Simulation summary

We ran DFT (r2SCAN) on a Nb substitutional on Zr (13-fold site) in Zr₃Ge in #82 (4.17% Nb doping) and found that its density of states N(E) averaged over approximately EF ± 0.4 eV is 0.891 states/eV per atom.
We ran r2SCAN+SOC on a neutral Ti vacancy defect in TiWP₂ in #164 (36 atoms per supercell) and found that its density of states N(E) averaged over approximately EF ± 0.4 eV is 0.449 states/eV per atom.